RPBE on r2SCAN geometries gives the recoil ejection of AlF2 from the surface of fluorinated α-Al2O3(0001), with 5.1 terminal F and 5.1 bridging F per nm² (kick along the outward normal to the group AlF2 as a whole with ligands that it shared with its neighbours, which has 2 Al-O and 2 F-Al bonds to the surface and whose Al lies 1.61 Å below the highest atom, 1.37 nm² cell at 0 K) (remark: not checked against measurements) a ΔE for removal of neutral AlF₂ to infinity (all atoms frozen) of 9.08 eV.
r2SCAN meta-GGA predicts that an In atom (bonded to 5 O; 2.91 Å from the defect) at an O vacancy holding one H (charge +1; as H on metal; the missing O was bonded to 2 In and 2 Ga; nearest metals Ga at 2.1 Å, In at 2.2 Å, Ga at 2.4 Å, In at 2.9 Å and In at 3.4 Å) in In-Ga-O in the amorphous phase (In:Ga at. ratio 1:1) (remark: such values missed their lab check, which had only other elements; a learned potential made the glass; the structure isn't a minimum in HSE06; the sign means little, as η is near 1) has a ¹¹⁵In C_Q of -214 MHz and a ηQ of 0.99.
DD-PBE0 on HSE06 geometries predicts that the B_Ga-Sc_Ga associate in GaN (charge +1, spin 1/2, about Cs symmetry, nucleus: Ga with 4 N at 1.92 to 2.03 Å, 5.22 Å from the atom with the most spin, mean of 2 alike) (remark: the isotropic part lacks core polarization) has a ⁶⁹Ga isotropic hyperfine coupling of -10.1 MHz and a b(⁶⁹Ga) (axial hf term, A∥ = a + 2b) of 0.88 MHz.
rev-vdW-DF2 predicts that the band of the umbrella of SiH3 bonded to Si (one mode per cell) at the reacting site after the step SiH3Cl(g) → SiH3* + Cl* (at the two atoms of one dimer (bare Si and bare Si)) on otherwise H-covered Si(001)-2×1 (2.4 nm² cell) (remark: the product may have lower forms) has an ω_harm of 828 cm⁻¹.
PBEsol on HSE06 geometries predicts that the Si_La-Y_La associate in hexagonal La₂O₃ (charge 0, spin 1/2, about Cs symmetry, nucleus: La with 7 O at 2.35 to 2.76 Å, 3.98 Å from the atom with the most spin, mean of 2 alike) (remark: this charge is never the stable one) has an integrated spin magnetization in the atom's Voronoi volume of 0.009 electrons.
r2SCAN meta-GGA gives N on O's site near the interface of amorphous Al2O3 on amorphous InGaZn4O7 (0.8 Å into the amorphous Al2O3 from interface 1, at a site bonded to 2 Al + 1 Zn, Fermi level at the VBM of amorphous InGaZn4O7, against N2 molecules and O2 molecules) (remark: one site in one model; not checked against measurements) a defect formation energy E_f for q = +1 of 5.39 eV, a defect formation energy E_f for q = 0 of 4.79 eV and a defect formation energy E_f for q = -1 of 6.19 eV.
HISS + one-dimensional multiphonon theory with HSE06 coupling predicts that Ta_Cd in CdTe (net magnetization 0 μB (q = +3), 1 μB (q = +2)) (remark: other routes probably dominate; such values missed their lab check badly, and real capture can be far faster) has a direct MPE hole capture cross section at 300 K (initial charge +2) of 2e-23 cm².
HSE06 on r2SCAN geometries predicts that an H atom (neighbours In at 1.89 Å (which has 4 O), In at 1.96 Å (5 O); nearest O at 2.51 and 2.66 Å) at an O vacancy holding two H (charge 0; as two H on metals; the missing O was bonded to 3 In and 1 Zn; nearest metals In at 2.0 Å, Zn at 2.1 Å, In at 2.2 Å, In at 2.3 Å and Zn at 3.6 Å) in amorphous mixed oxide of indium, gallium and zinc in the atomic proportions 2:1:2 (remark: such values missed their lab check, which had only other elements; a learned potential made the glass) has a ²H NMR quadrupolar coupling parameter C_Q of 0.052 MHz and a ηQ of 0.39.
r2SCAN+rVV10 predicts that a wurtzite Al₀.₆₇Sc₀.₃₃N(0001) film sandwiched between two Mo(110) electrodes under short-circuit boundary conditions (8 cation planes thick, ordered alloy with zigzag chains of the rarer cation, bcc Mo strained to fit the film, abrupt single-domain model, with W in place of the metal of the electrode's first plane at its top interface, polarized away from the top interface) (remark: not checked against measurements) has a through-thickness electric field in the film (positive along P, negative against it) of 2.4 MV/cm.
LAK on r2SCAN geometries gives W_Sn-doped Zn₂SnO₄ (P₄₁₂₂) at 6.25% Sn-site occupancy, 7.7×10²⁰ cm⁻³ (without spin-orbit coupling, periodic arrangement of neutral dopant atoms, undoped bulk r2SCAN cell dimensions) (remark: not checked against measurements; dopant states pin the Fermi level, so the carrier count is an estimate) a rigid-band EF − E_CBM of the pure host at equal electron concentration of 0.831 eV and a rigid-band DOS at EF of the host at the same n-type carrier concentration of 1.3e+21 per eV per cm³.
HSE06 hybrid DFT gives Cl on S's site next to interstitial H in 2H-WS2 [P63/mmc] (2H polytype, at the measured lattice, charge 0, Cs symmetry) a H-W bond distance at the defect site of 1.615 Å.
r2SCAN meta-GGA predicts that an O atom (bonded to 2 Ga and 1 Zn; to 3 Ga and 1 Zn without the defect; 1.68 Å from the defect) at interstitial H (charge -1; as a hydroxyl; nearest metals Zn at 2.5 Å, Ga at 2.5 Å, Zn at 2.6 Å, Ga at 2.7 Å and Zn at 2.8 Å) in Ga-Zn-O in the amorphous phase (Ga:Zn at. ratio 1:2) (remark: such values missed their lab check; a learned potential made the glass; it may ionize in a larger cell; metals trap two of the electrons, and in HSE06 such forms are almost never as stable as charge +1) has a nuclear quadrupole coupling constant C_Q of ¹⁷O of -3.11 MHz and a ηQ of 0.79.
rev-vdW-DF2 gives N2H4 adsorbed on Ru(10-15) precovered with 0.6 cymene per nm² (1.69 nm² cell, cymene: p-cymene) (remark: the search may have missed a lower arrangement of the layer) a net QTAIM charge on the adsorbate of 0.14 e, a change in work function due to adsorption of -0.43 eV and a highest unscaled harmonic adsorbate frequency ω_max of 3403 cm⁻¹.
r2SCAN meta-GGA gives an O atom (bonded to 3 In and 1 Ga; 3.41 Å from the defect) at an O vacancy holding two H (charge +2; as one H on metal and a hydroxyl; the missing O was bonded to 1 In, 1 Ga and 1 Zn; nearest metals Zn at 1.9 Å, Ga at 1.9 Å, In at 2.3 Å, Ga at 3.3 Å and In at 3.7 Å) in amorphous mixed oxide of indium, gallium and zinc in the atomic proportions 3:2:1 (remark: not checked against measurements; a learned potential made the glass; without the cell's charged background, about 0.2 eV higher per unit of positive charge; with the core hole its sign may differ) an initial-state O 1s core-level binding energy shift relative to the O average in the defect-free film of 0.38 eV and an initial-state contribution to the O 1s binding energy shift, referenced to the same atom with no defect present of 0.13 eV.
r2SCAN ΔSCF on r2SCAN+rVV10 geometries gives a C atom (in a molecule with no bond to the surface; bonded to 2 H and 2 C; one of 2 alike) of intact adsorbed 3-hexyne on α-cristobalite SiO2(101) with 2.4 OSiMe3 and 2.4 OH per nm² (coverage 0.61 per nm²) (remark: not checked against measurements; one of several forms of this termination; at best metastable, as a reacted form is lower) a core-level C 1s binding-energy shift (relative to C bonded to 2 H and 2 C in gaseous hexyne) of -0.65 eV, an initial-state part of the C 1s shift (relative to C bonded to 2 H and 2 C in gaseous hexyne) of 0.22 eV and a final-state (screening) part of the C 1s shift (relative to C bonded to 2 H and 2 C in gaseous hexyne) of -0.87 eV.
LAK on r2SCAN geometries gives an O atom (bonded to 3 Zn; to 1 Ga and 3 Zn without the defect; 2.45 Å from the defect) at interstitial H (charge -1; as a hydroxyl; nearest metals Zn at 2.2 Å, Zn at 2.4 Å, Ga at 2.4 Å, Zn at 2.7 Å and Zn at 2.8 Å) in amorphous mixed oxide of indium, gallium and zinc in the atomic proportions 1:3:6 (remark: such values missed their lab check; a learned potential made the glass; metals trap two of the electrons, and in HSE06 such forms are almost never as stable as charge +1; includes a lasting rearrangement of the glass) a nuclear quadrupole coupling constant C_Q of ¹⁷O of 4.44 MHz.